Computed values

Crystal; System; Functional; Remark; Theoretical intrinsic coercivity from the steepest slope of the polarization-reversal path, forward [MV/cm]; Homogeneous-switching coercive field from the path's steepest slope, backward [MV/cm]
polar orthorhombic (Pca21) ZrO2 with Y on 6.25% of the cation sites and Ta on 6.25% of the cation sites; (001) film at 0% biaxial strain, one quasi-random Zr28Y2Ta2O64 cell, uniform polarization reversal with the polar and spacer layers swapping roles; DFT-PBEsol; "the same calculation in r2SCAN+rVV10 missed its lab check; real films switch at far lower fields"; 9.1; 9.4